formula  functional  shortest molybdenum-molybdenum distance [Å]
Σ83 (735)[11-2] symmetric tilt grain boundary in bcc Mo  DFT-r2SCAN  2.40